Calculated properties

r²SCAN with semicore states predicts that an O atom (bonded to 1 In, 2 Ga and 1 Zn at 1.87 to 2.59 Å) in amorphous InGaZnO4 of low density (5.53 g/cm³) (defect-free, quenched sample 8) (remark: such values missed their lab check; a learned potential made the glass) has a ¹⁷O NMR quadrupolar coupling parameter C_Q of 4.05 MHz.

PBEsol ΔSCF on r²SCAN+rVV10 geometries gives a C atom (in a molecule with no bond to the surface; bonded to H and 2 C; one of 3 alike) of intact adsorbed pyridine on hydroxylated α-cristobalite SiO₂(101) (single silanols, 4.9 OH/nm²) (surface concentration Γ = 0.61 nm⁻²) (remark: not checked against measurements) a core-level C 1s binding-energy shift (relative to C bonded to H and 2 C in gaseous pyridine, 1.39 and 1.39 Å from its heavy neighbours) of 0.04 eV.